Computed values

formula & system & theory & remark & result \\
\hline
reaction Rh(CH3C(O)CHC(CH2)O)(acac)2* → Rh(acac)2* + CH3C(O)CHC(CH2)O* on Rh(111) precovered with 23.5 B per nm² & 1.57 nm² cell, acac: acetylacetonate & rev-vdW-DF2 & this method missed its lab check on clean surfaces' barriers; the surface itself rearranges; the layer rearranges into a lower form than its reference; the layer has a lower arrangement that the search missed; counts from the reactant's rearranged layer; the search may have missed a lower arrangement of the layer & activation barrier relative to the adsorbed reactant 0.50 eV \\
reaction MoCp2Cl* → MoCp2* + Cl* on Mo(110) & - & optB88-vdW//rev-vdW-DF2 & the same calculation in rev-vdW-DF2 missed its lab check; an adsorbate's ring lies on the surface, and has nearly left its metal & activation barrier relative to the adsorbed reactant 0.09 eV \\
the reaction RuCl4* → RuCl3* + Cl* on Ru(0001) precovered with 23.6 B per nm² & 1.02 nm² cell & rev-vdW-DF2 & this method missed its lab check on clean surfaces' barriers; the surface itself rearranges; a bond is so stretched that an adsorbate may be little more than its pieces; an adsorbed state may be short-lived; the layer has a lower arrangement that the search missed; the barrier may be far too high, as the path may not begin at the reactant's lowest pose; the layer rearranges into a higher form than its reference, and a lower one may exist; the search may have missed a lower arrangement of the layer & activation barrier relative to the adsorbed reactant 0.50 eV \\
bond cleavage in CH$_3$OH* yielding CH$_2$OH* and H* on the (211) facet of Ir after preadsorption of 1.6 C5H4Et per nm² & in-plane cell area 1.82 nm² & RPBE//rev-vdW-DF2 & the barrier may be too high, as the path starts above the reactants' lowest state & activation barrier relative to the adsorbed reactant 0.55 eV; transition-state energy relative to the separately adsorbed products 1.15 eV \\